Formula  Space group  Theory  Result
C2H4O6P2Sn2  P2_1/c, #14  r2SCAN+rVV10  elastic constant (C46) 3.7 GPa
Bi2MnFeO6 (bismuth manganese iron oxide)  P1, #1  r2SCAN+U  elastic constant (C45) -0.5 GPa; elastic constant (C46) 3.0 GPa; elastic constant (C56) 5.6 GPa
CaBiO2I  Cmcm  r²SCAN  elastic constant (C11) 113 GPa; elastic constant (C12) 19.0 GPa; elastic constant (C13) 30.1 GPa; elastic constant (C22) 52.2 GPa; elastic constant (C23) 24.1 GPa; elastic constant (C33) 131 GPa
Mo2S3 (molybdenum sulfide)  P2_1/m, #11  r²SCAN  elastic constant (C46) 21.8 GPa
Mn-Pd compound MnPd3  I4/mmm, #139  r²SCAN  elastic constant (C11) 194 GPa; elastic constant (C12) 138 GPa; elastic constant (C13) 143 GPa; elastic constant (C33) 202 GPa; elastic constant (C44) 80.3 GPa; elastic constant (C66) 85.8 GPa
La-Ag-Al compound La3AgAl3  C2/m, #12  r²SCAN  elastic constant (C46) 0.8 GPa
NiMn(SeO4)2  P-3m1, #164  r2SCAN+U  elastic constant (C11) 186 GPa; elastic constant (C12) 90.0 GPa; elastic constant (C13) 60.4 GPa; elastic constant (C33) 109 GPa; elastic constant (C44) 17.7 GPa; elastic constant (C14) -1.2 GPa
ZrVP  Pnma  r²SCAN  elastic constant (C44) 137 GPa; elastic constant (C55) 106 GPa; elastic constant (C66) 156 GPa